When BMe3 adsorbed on bare α-Al2O3(0001) (coverage 0.73 per nm², intact) is calculated with r2SCAN+rVV10 (remark: not checked against measurements), the E_slab+ads − E_slab − E_ads,free is -0.92 eV.

When V(NEtMe)4 adsorbed on α-cristobalite SiO2(101) with 4.9 single silanols per nm² (coverage 0.61 per nm², intact) is calculated with ωB97M-V//r2SCAN+rVV10 (remark: the same calculation in r2SCAN+rVV10 missed its lab check), the E_slab+ads − E_slab − E_ads,free is -1.07 eV.